CrRh$_{5}$V$_{2}$ (Imm2, no. 44) / PBEsol / cell volume per atom 13.0 Å³/atom
GeNbNi (Pnma, no. 62), +2% (001) biaxial strain, out-of-plane dimension fixed / r2SCAN / D(E) averaged from about 0.4 eV below to about 0.4 eV above E$_{F}$ 0.603 states/eV per atom / strain energy E$_{s}$ 15.39 meV/atom / average in-plane stress (tensile positive) 8.524 GPa
LaIrGaSi (Cmcm) / PBEsol (remark: without LO-TO splitting) / highest phonon wavenumber at q = 0 (without LO–TO splitting) 331 cm^-1
Ba₂SrCdTe₄ (No. 74), Imma atomic arrangement with 62% mixed pairs / r2SCAN / ΔE$_{f}$ -1.59 eV atom⁻¹
In$_{2}$Lu$_{6}$O (Fm$\bar{3}$m, no. 225), under biaxial strain of +2% in the (001) plane / PBEsol / calculated VBM–CBM gap 0.00 eV
Al$_{2}$Ge$_{3}$Zr$_{5}$ (R$\bar{3}$m, no. 166) / r2SCAN+D3(BJ)-ATM / cell volume per atom 21.2 Å³/atom
Al$_{4}$CuIr$_{3}$ (P4/mmm, no. 123) / r2SCAN+SOC / D(E) averaged from about 0.4 eV below to about 0.4 eV above E$_{F}$ 0.198 states/eV per atom
BaO$_{12}$Sr$_{3}$Zr$_{4}$ (P$\bar{4}$2m, no. 111) / SevenNet-l3i5 (machine-learned potential) / cell volume per atom 14.6 Å³/atom
Ge$_{2}$Y (I4/mmm, no. 139) / r2SCAN / ΔE$_{f}$ -0.38 eV atom⁻¹
Al$_{2}$Ga$_{2}$N$_{7}$Sc$_{3}$ (R3m, no. 160) / r2SCAN / ΔE$_{f}$ -1.34 eV atom⁻¹
CoNi$_{5}$ (C2/m, no. 12) / optB88-vdW (remark: doubtful: it includes the strain energy of another functional's geometry) / ΔE$_{f}$ 0.01 eV atom⁻¹
GeSn (C2/m, no. 12) / revTPSS / cell volume per atom 22.5 Å³/atom